Crystal & Case & Functional & Remark & Effective Hubbard correlation energy U of the defect at charge -1 [eV] \\
\hline
C_i defect near the interface of nitrided SiO2 on the (11-20) face of 4H-SiC & 0.9 Å into the amorphous SiO2 from interface 2, bonded to 1 N at charge +2, bonded to 1 H + 1 O + 2 Si at charge -2 & hybrid DFT (HSE06) & one site in one model; includes a wider rearrangement of the stack; the defect moves or rebonds away from this site; this method missed its lab check & 0.71 \\